DFT results

formula; space group; system; theory; remark; result
B20 cobalt monosilicide; P2_13; +3% uniaxial strain parallel to [111]; HISS; -; "E_strained − E_unstrained 8.534 meV per atom; axial stress under uniaxial loading (tensile positive) 9.339 GPa"
tetragonal PbSn4; I4/m; -; LDA; doubtful; density of states within about 0.4 eV of the Fermi energy 0.463 states/eV per atom